Relaxed structures from a DFT study of these cases:
- bis(diethylamino)silane adsorbed on a full inhibitor layer of butanethiol (bound by BuSH → C4H9S* + ½ H2; 5.7 per nm²) on bare Ru(0001)
- the reaction SiH2(NEt2)2 → C8H21N2Si* + H* (by C-H scission; SiH2(NEt2)2 = bis(diethylamino)silane) at a full inhibitor layer of butanethiol (bound by BuSH → C4H9S* + ½ H2; 5.7 per nm²) on bare Ru(0001)
- the reaction SiH2(NEt2)2 → SiH(NEt2)2* + H* (SiH2(NEt2)2 = bis(diethylamino)silane) at a full inhibitor layer of butanethiol (bound by BuSH → C4H9S* + ½ H2; 5.7 per nm²) on bare Ru(0001)
- the reaction [C4H9S]* + SiH2(NEt2)2 → NEt2* + [C4H9S]SiH2(NEt2) (SiH2(NEt2)2 = bis(diethylamino)silane) at a full inhibitor layer of butanethiol (bound by BuSH → C4H9S* + ½ H2; 5.7 per nm²) on bare Ru(0001)
- bis(diethylamino)silane adsorbed on a full inhibitor layer of butanethiol (bound by BuSH → C4H9S* + ½ H2; 5.7 per nm²), less one molecule per cell, on bare Ru(0001)
- the reaction SiH2(NEt2)2 → SiH(NEt2)2* + H* (SiH2(NEt2)2 = bis(diethylamino)silane) at a full inhibitor layer of butanethiol (bound by BuSH → C4H9S* + ½ H2; 5.7 per nm²), less one molecule per cell, on bare Ru(0001)
- the reaction SiH2(NEt2)2 → C8H21N2Si* + H* (by C-H scission; SiH2(NEt2)2 = bis(diethylamino)silane) at a full inhibitor layer of butanethiol (bound by BuSH → C4H9S* + ½ H2; 5.7 per nm²), less one molecule per cell, on bare Ru(0001)
- the reaction [C4H9S]* + SiH2(NEt2)2 → NEt2* + [C4H9S]SiH2(NEt2) (SiH2(NEt2)2 = bis(diethylamino)silane) at a full inhibitor layer of butanethiol (bound by BuSH → C4H9S* + ½ H2; 5.7 per nm²), less one molecule per cell, on bare Ru(0001)

They can include metastable forms and reference structures, such as a clean host or a free molecule. Learned potentials proposed many of the starting structures, and made any amorphous part.

A slab (C40H94N2Ru100S8Si), relaxed in r2SCAN+rVV10 with the first 50 atoms held:
245
Lattice="13.485 0 0 -6.7425 11.6784 0 0 0 32.5" pbc="T T F"
Ru 0 1.557 6
Ru 2.697 1.557 6
Ru 5.394 1.557 6
Ru 8.091 1.557 6
Ru 10.788 1.557 6
Ru -1.349 3.893 6
Ru 1.348 3.893 6
Ru 4.045 3.893 6
Ru 6.742 3.893 6
Ru 9.439 3.893 6
Ru -2.697 6.229 6
Ru 0 6.229 6
Ru 2.697 6.229 6
Ru 5.394 6.229 6
Ru 8.091 6.229 6
Ru -4.046 8.564 6
Ru -1.349 8.564 6
Ru 1.348 8.564 6
Ru 4.045 8.564 6
Ru 6.742 8.564 6
Ru -5.394 10.9 6
Ru -2.697 10.9 6
Ru 0 10.9 6
Ru 2.697 10.9 6
Ru 5.394 10.9 6
Ru 1.348 0.779 8.126
Ru 4.045 0.779 8.126
Ru 6.742 0.779 8.126
Ru 9.439 0.779 8.126
Ru 12.136 0.779 8.126
Ru 0 3.114 8.126
Ru 2.697 3.114 8.126
Ru 5.394 3.114 8.126
Ru 8.091 3.114 8.126
Ru 10.788 3.114 8.126
Ru -1.349 5.45 8.126
Ru 1.348 5.45 8.126
Ru 4.045 5.45 8.126
Ru 6.742 5.45 8.126
Ru 9.439 5.45 8.126
Ru -2.697 7.786 8.126
Ru 0 7.786 8.126
Ru 2.697 7.786 8.126
Ru 5.394 7.786 8.126
Ru 8.091 7.786 8.126
Ru -4.046 10.121 8.126
Ru -1.349 10.121 8.126
Ru 1.348 10.121 8.126
Ru 4.045 10.121 8.126
Ru 6.742 10.121 8.126
Ru 2.685 1.547 10.243
Ru 5.391 1.549 10.224
Ru 8.093 1.552 10.241
Ru 10.781 1.565 10.225
Ru -1.363 3.892 10.246
Ru 4.053 3.881 10.245
Ru 6.74 3.898 10.25
Ru 0.004 6.239 10.228
Ru 2.69 6.223 10.234
Ru 5.397 6.234 10.241
Ru 8.082 6.23 10.247
Ru -4.049 8.564 10.225
Ru -1.349 8.569 10.242
Ru 1.345 8.563 10.243
Ru 4.051 8.564 10.225
Ru 2.701 10.899 10.241
Ru 0 1.56 10.256
Ru 1.346 3.901 10.251
Ru 9.475 3.873 10.283
Ru -2.697 6.225 10.254
Ru 6.741 8.579 10.256
Ru -5.391 10.898 10.269
Ru -2.704 10.894 10.264
Ru 0.001 10.899 10.251
Ru 5.414 10.893 10.253
Ru 9.395 0.747 12.298
Ru 1.342 0.796 12.311
Ru 4.04 0.796 12.338
Ru 6.75 0.78 12.316
Ru 12.17 0.755 12.301
Ru 0.034 3.088 12.309
Ru 2.652 3.117 12.319
Ru 5.393 3.119 12.308
Ru 8.065 3.129 12.306
Ru 4.062 5.439 12.301
Ru 6.773 5.437 12.307
Ru -1.318 5.488 12.301
Ru 1.388 5.46 12.316
Ru 9.419 5.466 12.31
Ru -2.661 7.767 12.319
Ru -0.003 7.759 12.274
Ru 2.676 7.778 12.287
Ru 5.43 7.758 12.316
Ru 8.089 7.798 12.308
Ru -1.307 10.088 12.312
Ru 1.321 10.11 12.331
Ru 4.042 10.095 12.299
Ru -4.048 10.12 12.383
Ru 6.748 10.184 12.414
Ru 10.812 3.136 12.552
H 2.746 0.016 13.371
S 10.737 1.329 13.983
S -4.04 8.454 14.041
S 3.974 8.515 13.993
S 5.381 1.547 14.056
S 2.69 4.649 14.076
S 8.042 4.614 14.122
S -1.358 4.214 14.164
S -0.025 9.99 14.285
C 6.569 10.398 14.599
H 5.56 10.793 14.723
H 6.529 9.343 14.891
H 0.896 0.519 15.088
H 0.599 7.749 15.102
H -1.134 8.056 15.229
H -2.634 5.804 15.421
C -0.147 8.498 15.39
H 6.076 4.32 15.455
H 6.66 5.992 15.517
H -4.96 10.732 15.454
C -5.961 11.179 15.486
C 6.963 4.944 15.597
H -2.014 11.528 15.569
H 2.24 11.623 15.625
C 4.762 0.936 15.686
H 10.288 4.151 15.696
C -2.31 4.787 15.653
H 2.377 8.326 15.72
C 3.432 8.594 15.746
C 10.695 1.218 15.815
H 3.74 1.314 15.768
H 1.076 4.259 15.761
C 2.033 4.786 15.792
H 8.837 6.967 15.766
C -4.543 8.054 15.77
H 1.839 5.852 15.948
H 7.951 8.496 15.88
H 3.508 9.645 16.037
H 11.486 0.509 16.077
H 8.611 1.575 16.118
H 10.979 2.197 16.203
C 9.324 0.759 16.274
H 4.15 6.66 16.33
H 6.668 1.004 16.64
H 3.14 3.161 16.643
C 4.201 7.693 16.687
H 5.258 7.966 16.689
H -3.347 9.577 16.723
C 5.652 1.36 16.833
H 3.93 4.716 16.811
H -2.662 7.959 16.789
C 0.038 9.006 16.813
H 5.297 10.209 16.778
H 5.701 2.455 16.878
C 2.955 4.218 16.851
C -1.484 4.702 16.916
C 7.689 4.659 16.896
H 8.649 5.184 16.904
H -0.658 5.418 16.868
C -3.599 8.518 16.86
H 0.991 9.544 16.881
N -6.406 11.303 16.926
H 1.793 1.661 17.034
H 7.92 3.589 16.968
H -1.025 3.711 16.992
H -0.737 9.755 17.016
H 6.656 9.291 17.373
C 6.177 10.279 17.425
H 0.702 7.135 17.644
C 9.326 0.302 17.729
Si 0.699 1.043 17.821
H 3.27 11.133 17.831
H -0.429 2.014 17.941
H -0.991 7.455 17.891
C -0.008 7.933 17.89
H 6.621 6.17 17.956
H 1.59 11.591 17.975
H 5.903 4.582 18.072
C 6.862 5.111 18.089
H -2.794 5.948 18.083
H 2.598 7.384 18.066
C 3.595 7.826 18.083
H -1.586 11.403 18.138
C 5.164 0.821 18.172
H 10.331 4.24 18.181
C 2.352 4.375 18.246
C -2.328 4.959 18.159
C -4.237 8.312 18.235
H 4.124 1.129 18.317
H 1.358 3.912 18.265
H 8.797 7.314 18.275
H 3.428 8.889 18.282
H -5.061 9.022 18.342
H 2.19 5.438 18.447
H 10.733 1.754 18.534
H 9.046 2.251 18.631
C 9.717 1.393 18.717
C 5.706 10.511 18.851
H -4.029 11.29 18.971
H 5.263 11.502 18.969
H 4.499 6.135 19.091
H 4.938 9.787 19.109
H 7.064 1.038 19.193
H 4.27 4.041 19.209
C 4.398 7.212 19.217
C 6.016 1.3 19.339
H 3.152 2.678 19.308
C 3.221 3.765 19.336
H 5.405 7.633 19.269
C 0.295 8.499 19.272
H 1.295 8.937 19.302
H -2.736 9.431 19.324
H 5.958 2.386 19.438
C -1.529 4.845 19.447
C 7.541 4.905 19.436
H -0.672 5.524 19.443
H -2.518 7.688 19.414
C -3.268 8.48 19.396
N 1.143 0.859 19.486
H 8.477 5.466 19.497
H -0.414 9.288 19.532
H -1.142 3.831 19.561
H 7.779 3.853 19.605
H 6.51 10.407 19.576
H 9.672 1.037 19.75
C -4.628 11.519 19.857
H 0.239 7.732 20.048
H -0.749 1.473 20.131
H -5.138 10.578 20.123
H 3.911 7.39 20.179
H 5.695 0.863 20.285
H 2.912 4.089 20.33
H -2.138 5.073 20.324
H 6.898 5.237 20.255
H -3.791 8.463 20.355
C 0.236 1.261 20.559
H 0.742 3.356 20.7
H 3.533 1.156 20.852
C 3.028 0.205 21.02
H 0.091 0.409 21.24
H -2.957 11.106 21.15
C 0.668 2.488 21.355
H 1.635 2.35 21.837
H 2.469 0.275 21.953
H -0.074 2.709 22.127

A slab (C32H72Ru100S8), relaxed in r2SCAN+rVV10 with the first 50 atoms held:
212
Lattice="13.485 0 0 -6.7425 11.6784 0 0 0 27.5" pbc="T T F"
Ru 0 1.557 6
Ru 2.697 1.557 6
Ru 5.394 1.557 6
Ru 8.091 1.557 6
Ru 10.788 1.557 6
Ru -1.349 3.893 6
Ru 1.348 3.893 6
Ru 4.045 3.893 6
Ru 6.742 3.893 6
Ru 9.439 3.893 6
Ru -2.697 6.229 6
Ru 0 6.229 6
Ru 2.697 6.229 6
Ru 5.394 6.229 6
Ru 8.091 6.229 6
Ru -4.046 8.564 6
Ru -1.349 8.564 6
Ru 1.348 8.564 6
Ru 4.045 8.564 6
Ru 6.742 8.564 6
Ru -5.394 10.9 6
Ru -2.697 10.9 6
Ru 0 10.9 6
Ru 2.697 10.9 6
Ru 5.394 10.9 6
Ru 1.348 0.779 8.126
Ru 4.045 0.779 8.126
Ru 6.742 0.779 8.126
Ru 9.439 0.779 8.126
Ru 12.136 0.779 8.126
Ru 0 3.114 8.126
Ru 2.697 3.114 8.126
Ru 5.394 3.114 8.126
Ru 8.091 3.114 8.126
Ru 10.788 3.114 8.126
Ru -1.349 5.45 8.126
Ru 1.348 5.45 8.126
Ru 4.045 5.45 8.126
Ru 6.742 5.45 8.126
Ru 9.439 5.45 8.126
Ru -2.697 7.786 8.126
Ru 0 7.786 8.126
Ru 2.697 7.786 8.126
Ru 5.394 7.786 8.126
Ru 8.091 7.786 8.126
Ru -4.046 10.121 8.126
Ru -1.349 10.121 8.126
Ru 1.348 10.121 8.126
Ru 4.045 10.121 8.126
Ru 6.742 10.121 8.126
Ru 2.686 1.549 10.236
Ru 5.388 1.549 10.237
Ru 8.094 1.551 10.246
Ru 10.781 1.564 10.223
Ru 4.053 3.883 10.247
Ru 6.74 3.899 10.249
Ru 0.001 6.24 10.232
Ru 2.694 6.231 10.247
Ru 5.395 6.236 10.243
Ru 8.085 6.228 10.242
Ru -4.044 8.564 10.23
Ru 4.05 8.564 10.231
Ru 6.743 8.564 10.25
Ru -2.702 10.897 10.245
Ru 2.705 10.903 10.238
Ru 5.402 10.901 10.246
Ru -0.002 1.563 10.269
Ru -1.365 3.89 10.254
Ru 1.344 3.9 10.255
Ru 9.475 3.87 10.289
Ru -2.697 6.226 10.266
Ru -1.351 8.565 10.253
Ru 1.353 8.559 10.258
Ru -5.388 10.904 10.256
Ru 0.003 10.896 10.252
Ru 9.403 0.745 12.304
Ru 12.201 0.723 12.337
Ru 1.354 0.761 12.299
Ru 4.021 0.778 12.309
Ru 6.744 0.783 12.32
Ru 0.032 3.086 12.315
Ru 2.65 3.096 12.319
Ru 5.391 3.119 12.308
Ru 8.062 3.131 12.315
Ru 4.051 5.438 12.305
Ru 6.774 5.443 12.299
Ru -1.322 5.485 12.315
Ru 1.39 5.455 12.316
Ru 9.417 5.461 12.316
Ru -2.668 7.773 12.335
Ru -0.002 7.758 12.282
Ru 2.679 7.785 12.327
Ru 5.441 7.766 12.333
Ru 8.09 7.801 12.307
Ru -1.317 10.093 12.315
Ru 1.326 10.115 12.328
Ru 4.052 10.096 12.306
Ru -4.051 10.157 12.346
Ru 6.757 10.158 12.285
Ru 10.814 3.135 12.569
S 10.756 1.311 13.986
S 5.324 1.548 14.048
S -4.095 8.582 14.037
S 4.052 8.559 14.031
S 8.018 4.622 14.132
S 2.711 4.656 14.073
S -1.395 4.238 14.205
S -0.004 10.038 14.275
H 0.85 7.945 15.212
H -0.923 8.011 15.272
H 6.023 4.284 15.409
H -2.744 5.817 15.419
H 6.523 5.981 15.436
C -0.007 8.587 15.438
C 6.874 4.953 15.563
H -2.086 11.596 15.62
H 8.882 0.105 15.658
C 4.657 1.009 15.687
H 3.622 1.362 15.699
C -2.372 4.824 15.682
H 0.992 4.832 15.694
C 2.053 5.084 15.735
C -4.815 8.443 15.732
H 7.756 9.043 15.687
C 10.691 1.235 15.826
H 10.255 4.153 15.759
H 2.151 6.171 15.807
H 8.393 7.39 15.835
C 3.925 9.126 15.789
H 4.471 10.071 15.824
H 2.861 9.336 15.928
H 11.41 0.459 16.103
H 8.639 1.779 16.083
H 11.066 2.191 16.193
C 9.28 0.913 16.283
H 4.015 7.148 16.641
H 6.508 1.211 16.743
H 5.535 8.028 16.691
H -3.593 9.933 16.685
H 2.618 3.289 16.76
H 3.846 4.55 16.796
H -0.72 5.55 16.845
C 4.451 8.139 16.814
H -2.966 8.294 16.811
C -3.887 8.889 16.842
C 0.058 9.181 16.837
C 5.46 1.505 16.869
H 5.44 2.6 16.902
C 2.767 4.37 16.865
C 7.568 4.742 16.893
C -1.537 4.829 16.946
H 8.506 5.306 16.91
H 0.963 9.796 16.922
H 7.836 3.685 17.009
H -0.782 9.876 16.962
H -1.064 3.847 17.084
C 9.216 0.512 17.754
H 0.83 7.423 17.814
H 6.427 6.245 17.887
H -0.906 7.606 17.933
H 3.077 11.289 17.903
H 8.186 0.221 17.99
H 5.751 4.642 18.041
C 0.036 8.163 17.967
C 6.695 5.199 18.054
H -2.813 6.162 18.054
H -1.765 11.526 18.144
C 4.919 0.941 18.18
H 10.275 4.47 18.247
C 2.247 4.836 18.224
C -2.369 5.167 18.181
C 4.12 8.619 18.229
C -4.562 8.731 18.203
H 8.036 9.375 18.237
H 3.854 1.186 18.262
H 1.161 4.708 18.255
H 2.429 5.912 18.326
H 8.553 7.702 18.3
H 3.03 8.695 18.318
H 4.508 9.637 18.36
H 10.723 1.859 18.566
H 9.086 2.508 18.584
C 9.673 1.597 18.719
H 4.367 6.69 19.202
H 6.728 1.208 19.35
H 2.691 3.024 19.33
C 4.663 7.732 19.341
C 0.197 8.829 19.328
H -3.269 10.081 19.301
C 5.665 1.456 19.403
C 2.881 4.098 19.394
H 3.965 4.24 19.409
C 7.363 5.049 19.413
H -0.715 5.799 19.437
H 5.754 7.762 19.374
H -2.773 8.39 19.38
C -3.64 9.055 19.37
H 1.152 9.357 19.393
H 5.584 2.542 19.48
C -1.565 5.114 19.472
H 8.296 5.617 19.457
H -0.592 9.568 19.493
H 7.604 4.004 19.623
H -1.171 4.108 19.643
H 9.56 1.281 19.759
H 0.155 8.108 20.147
H 6.715 5.408 20.216
H 5.268 1.026 20.326
H 2.488 4.453 20.349
H -2.176 5.383 20.336
H 4.292 8.055 20.316
H -4.153 8.949 20.327
